Calculated properties

According to PBEsol, Pb substituting for Mn in NiMnAc₂O₆ (C2/m) (1 in 4) has a total magnetic moment per cell of 17 Bohr magnetons and a maximum atom-resolved spin moment of 2.715 Bohr magnetons.

According to r²SCAN+rVV10, Hf substituting for Bi in AlBiF₆ (R3̄) (1 in 4) has a total magnetic moment per cell of 1 Bohr magnetons and a maximum atom-resolved spin moment of 0.076 Bohr magnetons.

According to BLYP+U, Fe substituting for Cu in 2H-AlCuO₂ (P6₃/mmc) (1 in 8) has a total magnetic moment per cell of 3.001 Bohr magnetons and a maximum atom-resolved spin moment of 3.147 Bohr magnetons.

According to PBEsol, Cd substituting for In in InAl5P2As4 (Pm) (1 in 4) (remark: doubtful: the moment doesn't fit the electron count, so bands are partly filled on this k-mesh) has a total magnetic moment per cell of 0.679 Bohr magnetons and a maximum atom-resolved spin moment of 0.080 Bohr magnetons.

At the r2SCAN level, Cd substituting for Ge in alpha-cristobalite GeO₂ (12.5% Cd) shows a total magnetic moment per cell of 2 Bohr magnetons and a maximum atom-resolved spin moment of 0.414 Bohr magnetons.

At the PBEsol level, vanadium substituting for Mo (site 1 of 2) in Mo₂ZnMgO₈ (P2) (1 in 4) shows a total magnetic moment per cell of 0.998 Bohr magnetons and a maximum atom-resolved spin moment of 0.159 Bohr magnetons.

At the HSE06 level, Cd substituting for Ni in NiInO₃ (R3c) (1 in 8) (remark: doubtful) shows a total magnetic moment per cell of 6 Bohr magnetons.

At the r²SCAN+D3(BJ)-ATM level, a neutral In vacancy (site 1 of 3) in Ga₃In₃Sc₂N₈ (P3m1) (48-atom cell) shows a total magnetic moment per cell of 3 Bohr magnetons and a maximum atom-resolved spin moment of 0.655 Bohr magnetons.

At the r2SCAN level, Se substituting for I in PbThI₆ (P3̄1c) (1 in 24) shows a total magnetic moment per cell of 1 Bohr magnetons and a maximum atom-resolved spin moment of 0.516 Bohr magnetons.

At the r²SCAN+rVV10 level, As substituting for Ni in hexagonal InNi₃ (1 in 18) (remark: doubtful) shows a total magnetic moment per cell of 0.000 Bohr magnetons.

At the HSE06 level, a neutral N vacancy (next to 2 Mg, 2 Sc and 1 Sn) in SnSc₂MgN₄ (Pmm2) (32-atom cell) (remark: doubtful) shows a total magnetic moment per cell of 0.500 Bohr magnetons and a maximum atom-resolved spin moment of 0.027 Bohr magnetons.

According to PBEsol, a neutral Ba self-interstitial in WMnBaO₆ (P312) (27-atom cell) has a total magnetic moment per cell of 11 Bohr magnetons and a maximum atom-resolved spin moment of 4.033 Bohr magnetons.

At the TASK level, a neutral Br vacancy in Sr₂SbBr (R3̄m) (28-atom cell) (remark: doubtful) shows a total magnetic moment per cell of 0.998 Bohr magnetons.

According to r2SCAN, As substituting for S in ScKS₂ (R3̄m) (1 in 14) has a total magnetic moment per cell of 1 Bohr magnetons and a maximum atom-resolved spin moment of 0.410 Bohr magnetons.

According to HSE06, Ti substituting for vanadium in spinel VMg₂O₄ (1 in 4) has a total magnetic moment per cell of 3 Bohr magnetons and a maximum atom-resolved spin moment of 0.814 Bohr magnetons.

At the PBEsol level, Si substituting for P (site 1 of 2) in YNaP₂O₇ (P2₁) (1 in 8) shows a total magnetic moment per cell of 1 Bohr magnetons and a maximum atom-resolved spin moment of 0.250 Bohr magnetons.

At the PBE0 level, N substituting for C (site 6 of 7) in Ti2Si5C7 (R3m) (3.57% N) (remark: doubtful) shows a total magnetic moment per cell of 1 Bohr magnetons.

According to r²SCANh, a neutral P vacancy (site 4 of 4) in In2GaBP4 (Pm) (32-atom cell) (remark: doubtful) has a total magnetic moment per cell of 1 Bohr magnetons.

According to TASK, Sb substituting for Ni (site 2 of 2) in WNiO₄ (C2/m) (1 in 4) has a total magnetic moment per cell of 5.001 Bohr magnetons and a maximum atom-resolved spin moment of 1.588 Bohr magnetons.

At the r2SCAN level, Ba substituting for La in PbLaO₂Cl (P2₁/m) (1 in 6) shows a total magnetic moment per cell of 1 Bohr magnetons and a maximum atom-resolved spin moment of 0.227 Bohr magnetons.

According to LDA, Au substituting for Cd (site 1 of 4) in Cd₄Mg₃S₆Se (Cm) (1 in 8) has a total magnetic moment per cell of 0.958 Bohr magnetons and a maximum atom-resolved spin moment of 0.196 Bohr magnetons.

At the r2SCAN level, a neutral Cd vacancy (site 3 of 8) in Cd8S4SeTe3 (P1) (32-atom cell) (remark: doubtful: the moment doesn't fit the electron count, so bands are partly filled on this k-mesh) shows a total magnetic moment per cell of 0.667 Bohr magnetons and a maximum atom-resolved spin moment of 0.221 Bohr magnetons.

At the AM05 level, Pt substituting for Ru in FeSi-type RuSi (P2₁3) (1 in 16) (remark: doubtful) shows a total magnetic moment per cell of 0.330 Bohr magnetons and a maximum atom-resolved spin moment of 0.033 Bohr magnetons.

According to r2SCAN, a neutral P vacancy (site 4 of 8) in AlGaIn₆P₈ (R3m) (48-atom cell) (remark: doubtful: the moment doesn't fit the electron count, so bands are partly filled on this k-mesh) has a total magnetic moment per cell of 0.875 Bohr magnetons and a maximum atom-resolved spin moment of 0.119 Bohr magnetons.